First-principles data

According to scalar-relativistic r2SCAN, an isolated system of one neutral sulfur atom and one neutral xenon atom (minimum-energy electronic state among those found) has an energy of the next electron configuration found above the lowest (2.6 Å apart) of 0.14 eV, an energy of the next electron configuration found above the lowest (2.8 Å apart) of 0.73 eV, an energy of the next electron configuration found above the lowest (3 Å apart) of 0.58 eV and an energy of the next electron configuration found above the lowest (3.25 Å apart) of 0.31 eV.
According to r2SCAN, 90° Shockley partials in BP (boron phosphide) (F-43m) (Burgers vector 1/6⟨112⟩, line along ⟨110⟩, glide plane (111), core structure: glide set, with the double-period reconstruction, dipole array with cores 16 Å apart) (remark: not checked against measurements) has a core energy (core radius b, mean of the B and P cores) of 0.336 eV/Å, a line energy (core, elastic and stacking fault parts, mean of the B and P cores) of 1.072 eV/Å, a prelogarithmic elastic factor of 0.336 eV/Å and an excess volume per unit length (mean of the B and P cores) of 1.0 Å³/Å.